Computed values

| Compound | Symmetry | Theory | Result |
|---|---|---|---|
| Br5LiNa2Zn | Cmc2_1 | HSE06 | calculated band gap 4.58 eV |
| Ba3Sr3ZnIn2 | P-62m | r2SCAN | magnitude of the Sr quadrupole coupling constant 46.9 MHz; highest Sr NQR frequency 7.81 MHz; Zn-site V_zz 4.26 ×10²¹ V/m²; zinc electric field gradient (EFG) asymmetry parameter 0.00; magnitude of the Zn quadrupole coupling constant 12.6 MHz; highest Zn NQR frequency 3.77 MHz |